Nb1 Ni1 Si1 (space group Pnma) was studied in r²SCAN, where its ρ_ph(300 K) along the best-conducting direction (r2SCAN, SOC-corrected where applicable) equals 54.84 uOhm cm.
Within r²SCAN, B2 Ba1 Rh2 (space group I4/mmm) is found to have a ρ_ph(300 K) along the best-conducting direction (r2SCAN, SOC-corrected where applicable) of 20.13 uOhm cm.
Cu1 Nb3 (space group P4/nmm) was studied in r²SCAN, where its ρ_ph(300 K) along the best-conducting direction (r2SCAN, SOC-corrected where applicable) equals 20.74 uOhm cm.
CaCu5-type LaCu5 was studied in r²SCAN, where its ρ_ph(300 K) along the best-conducting direction (r2SCAN, SOC-corrected where applicable) equals 14.48 uOhm cm.
orthorhombic ruthenium diboride was studied in r²SCAN, where its ρ_ph(300 K) along the best-conducting direction (r2SCAN, SOC-corrected where applicable) equals 23.02 uOhm cm.
C2 N3 Sc8 (space group C2/m) was studied in r²SCAN, where its ρ_ph(300 K) along the best-conducting direction (r2SCAN, SOC-corrected where applicable) equals 24.10 uOhm cm.
Ge1 N2 Sc3 (space group P63/mmc) was studied in r²SCAN, where its ρ_ph(300 K) along the best-conducting direction (r2SCAN, SOC-corrected where applicable) equals 23.23 uOhm cm.
As1 Br2 Y2 (space group P-3m1) was studied in r²SCAN, where its ρ_ph(300 K) along the best-conducting direction (r2SCAN, SOC-corrected where applicable) equals 23.60 uOhm cm.
Ag4 Pd3 (space group Immm) was studied in r²SCAN, where its ρ_ph(300 K) along the best-conducting direction (r2SCAN, SOC-corrected where applicable) equals 2.02 uOhm cm.
nickel disilicide (NiSi2) (space group Fm-3m) was studied in r²SCAN, where its ρ_ph(300 K) along the best-conducting direction (r2SCAN, SOC-corrected where applicable) equals 11.69 uOhm cm.
Within r²SCAN, Al3 Ca1 Pd1 (space group I4mm) is found to have a ρ_ph(300 K) along the best-conducting direction (r2SCAN, SOC-corrected where applicable) of 11.14 uOhm cm.
Within r²SCAN, C2 O1 Ti6 (space group P42/mnm) is found to have a ρ_ph(300 K) along the best-conducting direction (r2SCAN, SOC-corrected where applicable) of 27.45 uOhm cm and an electron–phonon resistivity ρ_e-ph at 300 K times mass density of 186.8 μΩ cm g/cm³.
Within r²SCAN, ScZrN2 (space group R-3m) (spin-orbit: if heavy) is found to have a ρ_ph(300 K) along the best-conducting direction (r2SCAN, SOC-corrected where applicable) of 13.16 uOhm cm, a resistivity along the most resistive direction divided by that along the least resistive (r²SCAN, any spin-orbit correction included) of 1.07, a r2SCAN Ziman electron-phonon resistivity at 77 K, SOC-corrected where applicable of 0.74 uOhm cm, a r2SCAN phonon-limited temperature coefficient of resistivity α at 300 K with any correction for spin-orbit coupling of 0.475 % per K, a Drude momentum relaxation time of electrons at 300 K in r2SCAN, with any spin-orbit coupling correction included of 8.5 fs and a Drude plasma energy at the r2SCAN level, with any correction for the spin-orbit interaction of 6.55 eV.
Ca1 Y1 (space group R-3m) was studied in r²SCAN, where its ρ_ph(300 K) along the best-conducting direction (r2SCAN, SOC-corrected where applicable) equals 78.24 uOhm cm.
Within r²SCAN, Cu1 Er2 S1 (space group Cmcm) is found to have a ρ_ph(300 K) along the best-conducting direction (r2SCAN, SOC-corrected where applicable) of 24.24 uOhm cm.
Within r²SCAN, Ba1 Mg5 Pd2 (space group Immm) is found to have a ρ_ph(300 K) along the best-conducting direction (r2SCAN, SOC-corrected where applicable) of 12.56 uOhm cm.
Within r²SCAN, Y2Cu2Ge3 (space group Cmcm) is found to have a ρ_ph(300 K) along the best-conducting direction (r2SCAN, SOC-corrected where applicable) of 26.54 uOhm cm.
C2 Ti1 V1 (space group R-3m) was studied in r²SCAN, where its ρ_ph(300 K) along the best-conducting direction (r2SCAN, SOC-corrected where applicable) equals 25.00 uOhm cm.
S3 Sc6 Se2 (space group C2/m) was studied in r²SCAN, where its ρ_ph(300 K) along the best-conducting direction (r2SCAN, SOC-corrected where applicable) equals 46.51 uOhm cm.
N5 Sc1 Ti4 (space group I4/m) was studied in r²SCAN, where its ρ_ph(300 K) along the best-conducting direction (r2SCAN, SOC-corrected where applicable) equals 21.43 uOhm cm.
CaZr4N5 (space group I4/m) was studied in r²SCAN, where its ρ_ph(300 K) along the best-conducting direction (r2SCAN, SOC-corrected where applicable) equals 18.76 uOhm cm.
Within r²SCAN, Ge2 In1 Pd8 (space group Immm) is found to have a ρ_ph(300 K) along the best-conducting direction (r2SCAN, SOC-corrected where applicable) of 8.51 uOhm cm.
Within r²SCAN, C1 N2 Ti8 (space group C2/m) is found to have a ρ_ph(300 K) along the best-conducting direction (r2SCAN, SOC-corrected where applicable) of 72.78 uOhm cm.
N1 S1 Sc2 (space group P63/mmc) was studied in r²SCAN, where its ρ_ph(300 K) along the best-conducting direction (r2SCAN, SOC-corrected where applicable) equals 18.97 uOhm cm.